DFT results

According to DFT (r2SCAN), a Cd substitutional on Sn (Cd_Sn) in rutile SnO₂ [P4₂/mnm, no. 136] (charge -2, atom: Sn with 6 O at 1.99 to 2.09 Å, 3.2 Å from the defect) has a QTAIM atomic charge of Sn in the ground state of 2.58 e and a Sn Bader charge variation ΔQ with respect to the perfect lattice of 0.00 e.